We ran r2SCAN+rVV10 on Al₂O₃ (amorphous, OH-terminated, rearranged) with F substituted for OH at an areal density of 3.6 nm⁻² (surface unit cell of 1.11 nm²) (remark: a rebuilt layer, which a real surface needn't reach; from a provisional projection; one patch of a glass that a learned potential made) and found that its ⟨ICOHP⟩ of F–Al bonds, added F bound to 1 Al is -7.13 eV and its mean fluorine–aluminum bond order (ICOBI) for added fluorine bound to 1 Al is 0.56.